First-principles data

PBE+D3(BJ) predicts that a neutral Se-on-W antisite (next to 3 S and 3 Se) in WSeS [P-6m2] (36-atom cell) has a mean outward shift of the defect site's first shell of neighbours of 0.119 Å and a largest shift of a host atom of 0.195 Å.
GGA-PBEsol predicts that a neutral silicon-site vacancy in SrCaSi [#62] (24-atom cell) has a mean outward shift of the defect site's first shell of neighbours of 0.057 Å and a largest shift of a host atom of 0.165 Å.
GGA-PBE gives a neutral Li-on-Al antisite (site 2 of 2) in Pd3Li3Al2 [Pmm2] (32-atom cell) a mean outward shift of the defect site's first shell of neighbours of 0.027 Å and a largest shift of a host atom of 0.268 Å.
r2SCAN meta-GGA predicts that a neutral niobium-site vacancy (site 2 of 2) in ordered Ta0.25Nb0.75N [#187] (32-atom cell) has a mean outward shift of the defect site's first shell of neighbours of 0.046 Å and a largest shift of a host atom of 0.067 Å.
GGA-PBEsol gives a neutral nitrogen-site vacancy (next to 6 In) in NbIn3N4 [#221] (32-atom cell) a mean outward shift of the defect site's first shell of neighbours of -0.059 Å and a largest shift of a host atom of 0.414 Å.
GGA-PBE predicts that a neutral titanium-site vacancy in TiSi2C3 [#119] (54-atom cell) has a mean outward shift of the defect site's first shell of neighbours of 0.132 Å and a largest shift of a host atom of 0.151 Å.
GGA-PBE predicts that a neutral oxygen-site vacancy (site 4 of 5) in HfWO5 [#6] (28-atom cell) has a mean outward shift of the defect site's first shell of neighbours of 0.248 Å and a largest shift of a host atom of 1.084 Å.
GGA-PBEsol predicts that a neutral palladium antisite on the silicon site (next to 4 Pd and 5 Pt) in PtPdSi [#38] (36-atom cell) has a mean outward shift of the defect site's first shell of neighbours of 0.129 Å and a largest shift of a host atom of 0.215 Å.
GGA-PBEsol gives a neutral lead antisite on the hafnium site in Hf2ZrMoPb2 [#12] (36-atom cell) a mean outward shift of the defect site's first shell of neighbours of 0.064 Å and a largest shift of a host atom of 0.121 Å.
GGA-PBE predicts that a neutral lithium-site vacancy (10-fold site) in Li6O2ClBr [#123] (30-atom cell) has a mean outward shift of the defect site's first shell of neighbours of 0.119 Å and a largest shift of a host atom of 0.134 Å.
GGA-PBEsol predicts that a neutral indium-site vacancy (site 2 of 2) in Sc4In3N7 [#12] (42-atom cell) has a mean outward shift of the defect site's first shell of neighbours of 0.159 Å and a largest shift of a host atom of 0.162 Å.
GGA-PBEsol predicts that a neutral cobalt-site vacancy in epsilon-CoSi (32-atom cell) has a mean outward shift of the defect site's first shell of neighbours of -0.033 Å and a largest shift of a host atom of 0.088 Å.